Simulation summary

tetragonal hafnium(IV) silicate (I4_1/amd), substitutional B impurity at the Si site next to an O monovacancy, charge 0, spin 1/2, about Cs symmetry, nucleus: O with 1 Si at 1.63 Å and 2 Hf at 2.10 to 2.26 Å, 2.1 Å from the atom with the most spin / DFT-HSE06 / ¹⁷O HFC principal value A_ii (lowest in magnitude) -23.8 MHz / ¹⁷O HFC principal value A_ii (second largest in magnitude) -24.1 MHz / oxygen-17 hyperfine interaction tensor eigenvalue farthest from zero -27.8 MHz / core spin-polarisation contribution to A_iso(¹⁷O) 0.33 MHz